| Compound | System | Method | Remark | Stable charge state throughout the Si band gap [e] |
|---|---|---|---|---|
| Si dangling bond (backed by two O and one Si) with added H near the interface of SiO2 on Si(110) | 1.4 Å from interface 1 on the amorphous SiO2 side | HISS | one site in one model; shallow levels aren't counted; a lower structure may be missing | 0.00 |